Computed values

- NbSi2-on-NbSi2(10-12) thermal ALD (Si termination, Nb(N(CH3)2)5 first, SiH4 second), doses: 10 Pa for 2 s then 100 Pa for 10 s, with 5 s purges: a mean-field microkinetic model on optB88-vdW//rev-vdW-DF2 (worse than guessing on published processes) (remark: this model missed its lab check; growth from the precursor alone may be false; the model has no sink for the precursor's carbon, so any that stays limits growth; saturation is unsure, as dense layers rebuild the surface; no growth of NbSi2, with solid Si3N4 favoured; that may be false, as this functional puts deposition too far uphill; not yet steady) net Nb gain per ALD cycle at a substrate temperature of 100 °C 0.00 atoms/nm², net Si gain per ALD cycle at a substrate temperature of 100 °C 0.00 atoms/nm²